DFT results

PtSn2 (space group P21/c), (010) surface, 9.9 Å slab / r²SCAN+SOC (remark: doubtful: it includes the strain energy of another functional's geometry) / surface energy σ: 0.87 J/m²
TlSe-type InGaTe2 (space group I4/mcm), (100) surface, 12.4 Å film / HISS (remark: doubtful: it includes the strain energy of another functional's geometry) / surface energy σ: 0.15 J/m²